{"formula": "Al₃AgLa₁₂", "sg": "P4/mmm, #123", "case": "cadmium dopant on an aluminum site (site 2 of 2), substituted fraction x = 1/6", "xc": "r2SCAN+SOC", "electronic density of states near the Fermi level (within about 0.4 eV) [states/eV per atom]": 1.212}
{"formula": "HfZr3WC5", "sg": "R3m", "case": "Nb substituting for Hf, 1 in 4", "xc": "HISS", "remark": "doubtful: the cells may differ in a second way, such as a distortion that only some of them made, so their differences needn't come from the stated change", "electronic density of states near the Fermi level (within about 0.4 eV) [states/eV per atom]": 0.126}
{"formula": "Y5Si3", "sg": "P63/mcm", "case": "Pd substituting for Y (8-fold site), 10% Pd", "xc": "r2SCAN+SOC", "electronic density of states near the Fermi level (within about 0.4 eV) [states/eV per atom]": 0.557}
{"formula": "V₂NiSe₆", "sg": "C2/m, #12", "case": "hafnium dopant on a vanadium site, substituted fraction x = 1/6", "xc": "MS-B86bl", "electronic density of states near the Fermi level (within about 0.4 eV) [states/eV per atom]": 0.324}
{"formula": "AlRuTi₄N₂", "sg": "P6̄m2, #187", "case": "iridium dopant on a ruthenium site, substituted fraction x = 1/4", "xc": "r2SCAN", "electronic density of states near the Fermi level (within about 0.4 eV) [states/eV per atom]": 0.522}
{"formula": "cubic titanium trialuminide", "case": "lead dopant on an aluminum site, substituted fraction x = 1/24", "xc": "TM", "electronic density of states near the Fermi level (within about 0.4 eV) [states/eV per atom]": 0.575}
{"formula": "ZrYSb", "sg": "I4/mmm, #139", "xc": "r2SCAN", "electronic density of states near the Fermi level (within about 0.4 eV) [states/eV per atom]": 0.893}
{"formula": "AlPd₆Hf", "sg": "P4/mmm, #123", "case": "neutral aluminum vacancy defect, simulation box of 32 atoms", "xc": "r2SCAN", "electronic density of states near the Fermi level (within about 0.4 eV) [states/eV per atom]": 0.601}